Calculated properties

gaseous Ga(iPr), name: isopropylgallium | G0W0@ωB97X-D3(BJ)//ωB97X-D3(BJ) (remark: not checked against measurements) | binding energy of occupied level 2 (counted from the highest, with levels of like energy grouped): 11.9 eV | binding energy of occupied level 3 (counted from the highest, with levels of like energy grouped): 12.0 eV | binding energy of occupied level 4 (counted from the highest, with levels of like energy grouped): 13.6 eV | binding energy of occupied level 5 (counted from the highest, with levels of like energy grouped): 14.0 eV | binding energy of occupied level 6 (counted from the highest, with levels of like energy grouped): 15.1 eV | binding energy of occupied level 7 (counted from the highest, with levels of like energy grouped): 15.4 eV
gaseous SbH(NEtMe)2, name: bis(ethylmethylamido)hydridoantimony | G0W0@ωB97X-D3(BJ)//ωB97X-D3(BJ) (remark: not checked against measurements) | binding energy of occupied level 2 (counted from the highest, with levels of like energy grouped): 8.7 eV | binding energy of occupied level 3 (counted from the highest, with levels of like energy grouped): 9.3 eV | binding energy of occupied level 4 (counted from the highest, with levels of like energy grouped): 11.4 eV | binding energy of occupied level 5 (counted from the highest, with levels of like energy grouped): 11.6 eV | binding energy of occupied level 6 (counted from the highest, with levels of like energy grouped): 12.4 eV | binding energy of occupied level 7 (counted from the highest, with levels of like energy grouped): 13.0 eV
gaseous Mg(NH2)(NEt2), name: amido(diethylamido)magnesium | G0W0@ωB97X-D3(BJ)//ωB97X-D3(BJ) (remark: not checked against measurements) | binding energy of occupied level 2 (counted from the highest, with levels of like energy grouped): 8.7 eV | binding energy of occupied level 3 (counted from the highest, with levels of like energy grouped): 10.6 eV | binding energy of occupied level 4 (counted from the highest, with levels of like energy grouped): 11.9 eV | binding energy of occupied level 5 (counted from the highest, with levels of like energy grouped): 12.2 eV | binding energy of occupied level 6 (counted from the highest, with levels of like energy grouped): 12.4 eV | binding energy of occupied level 7 (counted from the highest, with levels of like energy grouped): 13.0 eV
gaseous Sn(allyl)Cl3, name: (allyl)trichlorotin | G0W0@ωB97X-D3(BJ)//ωB97X-D3(BJ) (remark: not checked against measurements) | binding energy of occupied level 2 (counted from the highest, with levels of like energy grouped): 11.9 eV | binding energy of occupied level 3 (counted from the highest, with levels of like energy grouped): 12.2 eV | binding energy of occupied level 4 (counted from the highest, with levels of like energy grouped): 13.3 eV | binding energy of occupied level 5 (counted from the highest, with levels of like energy grouped): 13.5 eV | binding energy of occupied level 6 (counted from the highest, with levels of like energy grouped): 13.6 eV | binding energy of occupied level 7 (counted from the highest, with levels of like energy grouped): 14.5 eV
gaseous Zn(OiPr)2, name: diisopropoxozinc | G0W0@ωB97X-D3(BJ)//ωB97X-D3(BJ) (remark: not checked against measurements) | binding energy of occupied level 2 (counted from the highest, with levels of like energy grouped): 10.2 eV | binding energy of occupied level 3 (counted from the highest, with levels of like energy grouped): 10.6 eV | binding energy of occupied level 4 (counted from the highest, with levels of like energy grouped): 12.8 eV | binding energy of occupied level 5 (counted from the highest, with levels of like energy grouped): 12.8 eV | binding energy of occupied level 6 (counted from the highest, with levels of like energy grouped): 13.5 eV | binding energy of occupied level 7 (counted from the highest, with levels of like energy grouped): 13.5 eV